Computed values

- clean Al(111), reaction WF5* → WF4* + F* (further dissociation; following WF6 → WF5* + F*; the grafted W is bonded to four Al of the surface), 1.10 nm² surface cell: r2SCAN+rVV10 (remark: the starting surface has a lower form) R(W-F) in the transition-state geometry, bond broken 2.77 Å, lower bound on ν‡ (imaginary mode, absolute value) 76 cm^-1